Simulation summary

We ran PET-OMat-S (machine-learned potential) on SrIrNi (Imma) (+0.8% uniaxial strain along [100]) and found that its total energy per atom referenced to zero strain is 0.624 meV per atom and its σ (uniaxial, tension positive) is 1.369 GPa.